DFT results

1. Ni(aminopyrazine)[Pd(CN)4] at +0.2% strain: the DFT code (rVV10) BE of SO$_2$ 75.3 kJ/mol, density (calc.) 1.58 g cm⁻³, largest free sphere diameter 4.0 Å, porosity 49.0 %
2. ThBeAsN in R-3m: HSE06+D3 total magnetic moment per atom 0.0 μB per atom
3. YTh3N5 in P3m1: HSE06 computed E$_g$^dir 2.14 eV
4. sodium-doped SnS containing 50 mol% SnSe, with a dopant concentration of 10^19.1 cm⁻³, grown at 450 °C and anion share 1: r2SCAN (remark: in holes, at the solubility limit) log10 of the maximum achievable doping in cm⁻³ 20.35